Computed values

| Formula | Symmetry | Case | Method | Remark | Result |
|---|---|---|---|---|---|
| SnS2 | - | sheet, +0.8% uniaxial strain along the shortest lattice vector | GGA-PBEsol | - | energy relative to the unstrained cell 0.417 meV/atom; uniaxial stress, positive in tension 0.550 N/m |
| NbP | No. 109 | +3% equibiaxial strain in (001) | GGA-PBEsol | - | energy relative to the unstrained cell 32.13 meV/atom; mean in-plane stress, positive in tension 10.95 GPa |
| TlGaPAs | P3m1 | -1% uniaxial strain along [0001] | GGA-PBEsol | - | energy relative to the unstrained cell 0.978 meV/atom; uniaxial stress, positive in tension -1.169 GPa |
| LaYAl2O6 | Imm2 | +1.5% biaxial strain in the (001) plane, other dimensions held | GGA-PBE | - | energy relative to the unstrained cell 5.757 meV/atom; mean in-plane stress, positive in tension 5.874 GPa |
| ZnHgSiSe2S2 | No. 81 | -3% equibiaxial strain in (110) | GGA-PBEsol | - | energy relative to the unstrained cell 12.83 meV/atom; mean in-plane stress, positive in tension -2.953 GPa |
| WMoN2 | P-3m1 | -2% biaxial strain in the (11-20) plane | SevenNet-0 (machine-learned potential) | - | energy relative to the unstrained cell 15.84 meV/atom; mean in-plane stress, positive in tension -12.10 GPa |
| anti-CdCl2-type Cs2O | R-3m | +2.4% biaxial strain in the (0001) plane | GGA-PBEsol | - | energy relative to the unstrained cell 3.181 meV/atom; mean in-plane stress, positive in tension 0.597 GPa |
| TiSrO3 | No. 194 | +3.6% equibiaxial strain in (0001) | PET-OMAD-S (machine-learned potential) | - | energy relative to the unstrained cell 27.82 meV/atom; mean in-plane stress, positive in tension 9.732 GPa |
| ordered PbHf0.5Ti0.5O3 | No. 99 | +1.6% equibiaxial strain in (001) | MACE-MPA-0 (machine-learned potential) | - | energy relative to the unstrained cell 3.906 meV/atom; mean in-plane stress, positive in tension 2.997 GPa |
| GaInO3 | No. 161 | +1.6% uniaxial deformation along [11-20], cell otherwise fixed | SevenNet-l3i5 (machine-learned potential) | - | energy relative to the unstrained cell 2.608 meV/atom; uniaxial stress, positive in tension 4.482 GPa |
| ZrHf2Se5Te | No. 8 | +3% equibiaxial strain in (100) | optB88-vdW | - | energy relative to the unstrained cell 8.584 meV/atom; mean in-plane stress, positive in tension 1.655 GPa |
| Ag3NaI4 | No. 215 | +0.75% equibiaxial strain in (001) | PET-MAD-S 1.6 (machine-learned potential) | - | energy relative to the unstrained cell 0.140 meV/atom; mean in-plane stress, positive in tension 0.068 GPa |
| monoclinic Ag2Te | - | -0.8% equibiaxial strain in (010) | GGA-PBE | - | energy relative to the unstrained cell 0.887 meV/atom; mean in-plane stress, positive in tension -0.754 GPa |
| Sn2Ag3Co3 | No. 25 | -1% equibiaxial strain in (100) | PET-OMat-S (machine-learned potential) | - | energy relative to the unstrained cell 0.878 meV/atom; mean in-plane stress, positive in tension -0.892 GPa |
| Bi3AsSe6 | - | sheet, +4.8% uniaxial strain along the shortest lattice vector | GGA-PBE | - | energy relative to the unstrained cell 11.86 meV/atom; uniaxial stress, positive in tension 2.735 N/m |
| WNb3O8 | No. 12 | +0.75% strain applied along the [010] axis | GGA-PBEsol | - | energy relative to the unstrained cell 0.558 meV/atom; uniaxial stress, positive in tension 2.102 GPa |
| ZnSiO3 | No. 155 | +1.2% strain applied along the [0001] axis | rigid-ion Morse (force field) | - | energy relative to the unstrained cell 1.726 meV/atom; uniaxial stress, positive in tension 5.105 GPa |
| Ge3Si | R3m | -0.75% biaxial strain in the (0001) plane | GFN1-xTB (tight binding) | - | energy relative to the unstrained cell 1.266 meV/atom; mean in-plane stress, positive in tension -1.145 GPa |
| TiAlAs | Fdd2 | +3.6% biaxial strain in the (001) plane | PET-MAD-S 1.6 (machine-learned potential) | - | energy relative to the unstrained cell 33.87 meV/atom; mean in-plane stress, positive in tension 8.873 GPa |
| ordered Sn0.125Si0.875 | No. 215 | +1.5% strain applied along the [110] axis | GFN1-xTB (tight binding) | - | energy relative to the unstrained cell 1.658 meV/atom; uniaxial stress, positive in tension 1.558 GPa |
| CoFe | Cmm2 | +4.5% biaxial strain in the (010) plane | r²SCAN | doubtful: it includes the strain energy of another functional's geometry | energy relative to the unstrained cell 21.07 meV/atom |
| ordered W0.5Mo0.5O2 | No. 187 | +1% uniaxial deformation along [1-100], cell otherwise fixed | PBE+D3(BJ) | - | energy relative to the unstrained cell 1.649 meV/atom; uniaxial stress, positive in tension 4.889 GPa |
| Ru3Co5 | Pmm2 | -3% biaxial strain in the (010) plane | MACE-MPA-0 (machine-learned potential) | - | energy relative to the unstrained cell 32.14 meV/atom; mean in-plane stress, positive in tension -14.54 GPa |
| ordered Mg0.5Cd0.5Te | No. 156 | -1.5% strain applied along the [11-20] axis | PET-MAD-S 1.6 (machine-learned potential) | - | energy relative to the unstrained cell 0.886 meV/atom; uniaxial stress, positive in tension -0.528 GPa |